First-principles data

Si2ON2 (Cmc2_1), silicon-site rhodium (Rh_Si) by DFT-r2SCAN (remark: this charge state isn't settled) => distance from the Rh atom to its nearest neighbour, N (charge -1) 1.99 Å, displacement of the Rh atom from the lattice site (charge -1) 0.42 Å, distance from the Rh atom to its nearest neighbour, N (charge -2) 2.00 Å, displacement of the Rh atom from the lattice site (charge -2) 0.57 Å
β-Si3N4, silicon-site rhodium (Rh_Si) by DFT-r2SCAN => distance from the Rh atom to its nearest neighbour, N (charge +1) 1.82 Å, displacement of the Rh atom from the lattice site (charge +1) 0.25 Å, distance from the Rh atom to its nearest neighbour, N (charge 0) 1.86 Å, displacement of the Rh atom from the lattice site (charge 0) 0.32 Å, distance from the Rh atom to its nearest neighbour, N (charge -1) 1.93 Å, displacement of the Rh atom from the lattice site (charge -1) 0.30 Å